DFT results

a single Ru adatom on W(110) with Mg in a quarter of its top layer by r²SCAN+rVV10 (remark: the added element's arrangement is assumed) → closest W separation at the diffusion saddle point (lowest-barrier hop) 2.21 angstrom, height h at the TS of the most favorable hop, above the top atom of the clean surface 1.24 angstrom, q_Bader at the saddle point of the easiest hop -0.76 e, adatom spin moment magnitude (Hirshfeld) at the lowest-barrier hopping saddle point 0.67 μB